Calculated properties

DFT (r2SCAN) predicts that Ag6Cd3Sb4Se9S3 (P1) has a mean atomic volume of 27.4 Å³/atom.

r2SCAN+U gives UWO6 (P1) a static relative permittivity of 65.7.

r2SCAN, harmonic gives Y4InN3 (P63/mmc) a minimum optical phonon frequency at q = 0 (r2SCAN, imaginary given as negative) of 36 1/cm, a r2SCAN frequency of the highest-lying Γ phonon before the LO-TO correction of 509 1/cm, a r2SCAN frequency of the softest cell-doubling mode (imaginary shown as negative) of 21 1/cm, a phonon ω_min (r2SCAN, negative if imaginary, else 0) of 0 1/cm, a highest lattice vibrational frequency from the r2SCAN meta-GGA of 514 1/cm and an average phonon frequency (r2SCAN) of 251 1/cm.

DFT (r2SCAN) gives pyrochlore Y2Ti2O7 (Fd-3m) a static relative permittivity of 216.4.

self-consistent phonons (a learned potential corrected by r2SCAN, on DFT's structure as the potential relaxed it when warm) gives tetragonal CuGaSi2As4 (I-42m) (temperature: 300) a SCPH lowest static phonon frequency of the superlattice at room temperature with an interatomic potential corrected to the r2SCAN level of 46 1/cm, a SCPH static frequency of the lowest cell-doubling phonon at room temperature with an r2SCAN-corrected MLIP of 57 1/cm, a static-limit frequency of the softest q = 0 optical phonon at room temperature from SCPH with a machine-learned force field corrected to r²SCAN of 87 1/cm, a lowest optical phonon frequency at q = 0 in the static limit, if the mode is polar, at room temperature from SCPH with a machine-learned potential corrected to r2SCAN of 87 1/cm, a degree of anharmonicity at room temperature with zero-point vibrations included (SCPH, ML potential corrected to r2SCAN) of 0.19 and a volume at room temperature from SCPH with an r2SCAN-corrected machine-learned potential of 21.21 Å³/atom.

hybrid DFT (HSE06) predicts that monoclinic Y2W3O12 (P2_1/c) has a calculated smallest direct gap of 5.24 eV and a calculated Eg^SOC of 5.20 eV.

r2SCAN+rVV10 predicts that tetragonal Rb3In3BiSb2 (P4/nmm) has a density of 5.10 g/cm^3, a decomposition energy (negative if stable) of 64 meV per atom, an E_coh of 2.48 eV atom⁻¹ and a DOS at EF of 0.28 per eV per atom.

isotropic Eliashberg theory in r2SCAN predicts that orthorhombic MoB (Pnma) (spin-orbit: if heavy) has a superconducting transition temperature from isotropic Eliashberg theory of 12.8 K.

DFT (r2SCAN) predicts that MoZnGa3 (R-3m) has a net magnetic moment μ of 0.00 μ_B/atom.

HSE06, with r2SCAN's spin-orbit correction predicts that rhombohedral GeSe (R3m) (wavelength: 670, thickness: 2500, diameter: 30, bias: 5, gap: HSE06, bands: semilocal) has a calculated photodiode band gap of 0.60 eV.

DFT (r2SCAN) gives tetragonal AgInSi2As4 (I-4) a net magnetic moment μ of 0.00 μ_B/atom.

r2SCAN+DMFT at 600 K with no U on the anions, paramagnetic, from the conductivity under 0.5 eV gives orthorhombic SrVO3 (C222_1) (double counting: following, bands: r2scan, kelvin: 600, wavelength: 5000) an effective plasma frequency ωp from the DMFT optical spectral weight below 0.5 eV of 2.58 eV.

Boltzmann equation in the hybrid HSE06 predicts that rhombohedral Cs6MgTl6Sn6 (R-3) (temperature: 300) has a mode-averaged relative phonon linewidth ⟨Γ/ω⟩ (HSE06 + BTE, 300 K) of 9.55 %.

DFT (r2SCAN) predicts that the (20-1) surface of Ga2Se5 (C2) has an ionization energy of 5.52 eV.

r2SCAN+U gives MgNiB8O14 (Amm2) (temperature: 300) a four-phonon contribution to the total scattering rate of heat-carrying phonons at room temperature (BTE, r2SCAN+U) of 2.7 % and a Λ50 (r2SCAN+U phonon BTE, 300 K) of 142.2 nm.

hybrid DFT (HSE06) predicts that orthorhombic KBC5 (Amm2) has a calculated bandgap of 0.00 eV.

r2SCAN+rVV10 predicts that the (321) facet of orthorhombic (SF3)(BF4) (I222) has a surface formation energy of 0.06 J/m2.

Eliashberg theory (on r2SCAN's linear response, with PBEsol's spin-orbit correction) gives Ge2Te3 (P63/mmc) (spin-orbit: if heavy) a superconducting transition temperature from isotropic Eliashberg theory of 0.6 K, an anisotropic Migdal–Eliashberg critical temperature Tc (r²SCAN, SOC-corrected where applicable) of 0.8 K, a λ of 0.49, a logarithmic average phonon frequency ω_log in r2SCAN, including any spin-orbit correction of 9.2 meV, a Sommerfeld constant from r2SCAN with any spin-orbit coupling correction included of 5.61 mJ/(mol K²) and an intrinsic London penetration depth from r²SCAN, with any correction for spin-orbit coupling of 76 nm.

r2SCAN+U predicts that tetragonal Ge2VO6 (P4_2/mnm) (temperature: 300) has a four-phonon contribution to the total scattering rate of heat-carrying phonons at room temperature (BTE, r2SCAN+U) of 2.8 %, a Λ50 (r2SCAN+U phonon BTE, 300 K) of 67.7 nm and a gain in phonon thermal conductivity at room temperature with a single isotope per element (r2SCAN with a Hubbard U) of 3.1 %.

a learned potential, on a structure that the potential relaxed and DFT didn't predicts that Ta3PtC2 (R3m) has a mean atomic volume of the structure optimised with a machine-learned potential and not with DFT of 13.02 Å³/atom, an energy of formation ΔEf from a machine-learned interatomic potential at the geometry optimized with that potential rather than DFT of -0.663 eV atom⁻¹ and a ΔE_MLIP vs. competing phases (MLIP-relaxed, not DFT-relaxed) of 93 meV per atom.

Boltzmann equation in PET-MAD, on a structure that the potential relaxed and DFT didn't gives trigonal MgZn2O3 (P3m1) (temperature: 300) a MLIP-BTE ⟨κ_lat⟩ at room temperature of 32.31 W/(m K), a lattice thermal conductivity along the most conductive direction at room temperature from the Boltzmann transport equation with a machine-learned potential of 38.95 W/(m K), a phonon thermal conductivity κph in the direction where it is lowest, from the Boltzmann equation with an ML potential at room temperature of 19.04 W/(m K), a lattice thermal conductivity anisotropy ratio κ_max/κ_min at room temperature (BTE, machine-learned potential) of 2.05, a mean phonon thermal conductivity κph at room temperature for isotopically pure material (Boltzmann transport, machine-learned force field) of 35.39 W/(m K) and a phonon ⟨Γ/ω⟩ at room temperature (MLIP, BTE) of 0.71 %.

r2SCAN+rVV10 gives rhombohedral HgIn4P4S (R3m) a density of 5.31 g/cm^3, a decomposition energy (negative if stable) of 26 meV per atom and an E_coh of 3.20 eV atom⁻¹.

DFT (r2SCAN) predicts that ZrNbN2 (I41/amd) has a net magnetic moment μ of 0.00 μ_B/atom.

DFT (r2SCAN) predicts that the (01-12) surface of Ti3O (R-3c) has a surface formation energy of 2.24 J/m2.